Crystal & Space group & Method & Result \\
\hline
orthorhombic Zr3AgO & Cmcm & r2SCAN & Zr 4d orbital occupancy per atom 3.0; Zr 4d-band center vs. E_F (occupied states) -1.98 eV; Ag 4d orbital occupancy per atom 9.6; Ag 4d-band center vs. E_F (occupied states) -5.54 eV; O 2p orbital occupancy per atom 4.8; O 2p-band center vs. E_F (occupied states) -7.36 eV \\
monoclinic Tl2UGeTe4 & P2/m & r2SCAN+rVV10 & separation of the two highest valence bands in the VBM spin channel 0.11 eV \\
Ag13Ga2 & P-1 & r2SCAN & mean atoms-in-molecules (AIM) basin volume for Ag 17.3 Å³; mean atoms-in-molecules (AIM) basin volume for Ga 15.6 Å³ \\
orthorhombic IrInGa2 & Cmcm & r2SCAN & spectral position of the reflectivity minimum 510 nm; reflectance R(λ_dip) 45 % \\
trigonal BaLaAu2Sn2 & P-3m1 & r2SCAN & ω_p 2.55 eV; root mean square (RMS) electron velocity on the Fermi surface 4.16 ×10⁵ m/s; ρλ 35.5 ×10⁻¹⁶ Ω m²; ω_p,min 2.15 eV; largest principal plasma frequency 2.72 eV; figure of merit ρλ along the optimal transport axis 33.0 ×10⁻¹⁶ Ω m² \\
trigonal EuSnSbO6 & P312 & r2SCAN & m_e* in the ab plane 9.3 m0; effective mass of electrons along the crystallographic c axis 7.8 m0 \\
tetragonal Tl2TcClF5 & I4mm & r2SCAN & convex hull distance ΔE_hull 34 meV atom⁻¹; cohesion energy 3.90 eV/atom; density 6.05 g/cc; E_form (SOC) -2.064 eV/atom \\
triclinic TlAg2VCl6 & P1 & r2SCAN+U+rVV10 shifted to the HSE06 gap & long-wavelength index of refraction 2.02; high-frequency dielectric constant 4.10; refractive index n (λ = 589 nm) 2.15; optical birefringence (λ → ∞) 0.047; birefringence at 589 nm 0.109; optical absorption edge at 1 μm⁻¹ (direct transitions only) 2.34 eV \\
tetragonal Sr2ScCrAsO3 & P4/nmm & r2SCAN & magnetic moment 0.00 μB per atom \\
CsRbZnBr4 & P21/m & r2SCAN + spin-orbit coupling & valence-band spin splitting Δ_v 0.00 meV; coefficient α of the SOC-induced valence-band spin splitting 0.00 eV Å; magnitude of the conduction-band spin splitting 0.00 meV; linear spin-splitting coefficient of the conduction band 0.00 eV Å \\
tetragonal Cs2AgHgF6 & I4/mmm & r2SCAN & m_e* in the ab plane 3.2 m0; effective mass of electrons along the crystallographic c axis 5.8 m0 \\
tetragonal InSn2 & I4/mmm & r2SCAN & mean Bader charge on indium atoms 0.10 e; mean Bader charge on tin atoms -0.05 e \\
Fe2AsSe3 & Pm & r2SCAN & magnetic moment 0.00 μB per atom \\
triclinic C20H12FeN8Pt & P-1 & r2SCAN+rVV10 shifted to the HSE06 gap & long-wavelength index of refraction 1.97; high-frequency dielectric constant 3.88; refractive index n (λ = 589 nm) 2.08; optical birefringence (λ → ∞) 0.410; birefringence at 589 nm 0.517; V-number 9.6 \\
tetragonal MoCoZn2 & P4mm & r2SCAN & ω_p 4.57 eV; root mean square (RMS) electron velocity on the Fermi surface 6.03 ×10⁵ m/s; ρλ 14.7 ×10⁻¹⁶ Ω m²; ω_p,min 3.33 eV; largest principal plasma frequency 5.08 eV; figure of merit ρλ along the optimal transport axis 11.8 ×10⁻¹⁶ Ω m² \\
rhombohedral Ru3S8 & R-3 & r2SCAN & ⟨ε_2^inter⟩ (800–2500 nm) 6.3 \\
orthorhombic Sc7GaS5 & Cmcm & r2SCAN & K_0 98 GPa \\
orthorhombic Nb3Rh4Zn & Pmma & r2SCAN & ρλ product along the least favorable axis 18.3 ×10⁻¹⁶ Ω m² \\
monoclinic Ag2Zn2Ga3 & C2/m & r2SCAN & imaginary part of the dielectric constant due to interband transitions at 3 eV 11; imaginary part of the dielectric constant due to interband transitions at 5 eV 2.8 \\
monoclinic KCuRuF6 & C2 & r2SCAN & magnetic moment 0.22 μB per atom \\
tetragonal La5ZnSi2 & I4/mcm & r2SCAN & bulk modulus 40.1 GPa \\
YCuGe & P63/mmc & r2SCAN & density of states at the Fermi level 0.31 per eV per atom \\
rhombohedral Na4Pm3YS8 & R-3m & r2SCAN shifted to the HSE06 gap & long-wavelength index of refraction 2.23; high-frequency dielectric constant 4.98; refractive index n (λ = 589 nm) 2.35; optical birefringence (λ → ∞) 0.120; birefringence at 589 nm 0.148; V-number 14 \\
orthorhombic Ni2Rh & Immm & r2SCAN & ε′(633 nm) -16; imaginary part of the relative permittivity at 633 nm 28 \\